First-principles data

1. one Cd atom on free-standing monolayer h-BN with a four-atom hole (one N and its three neighbours) whose 6 rim atoms are replaced by O: rev-vdW-DF2 on r2SCAN+rVV10 geometries (remark: not checked against measurements) penetration barrier through the sheet from the landing site 1.89 eV
2. one F atom on free-standing monolayer 1H-WS2 with one S vacancy in the upper face: rev-vdW-DF2 on r2SCAN+rVV10 geometries (remark: r2SCAN+rVV10 missed the one such barrier measured; bonds of the sheet break open; the atom probably desorbs more easily than it passes; partly strain, at r2SCAN+rVV10's lattice constant) permeation barrier from above, referenced to the landing site 5.81 eV, Eb (from below, from the landing site) 3.37 eV